Simulation summary

compound & system & theory & remark & Hirshfeld moment of Cs [μB] & net spin moment [μB] \\
\hline
single Cs atom on freestanding pristine monolayer MoS2 in the 1H phase & relaxed adsorption geometry & r2SCAN+rVV10 & the spin state depends on the k-mesh & 0.00 & 1 \\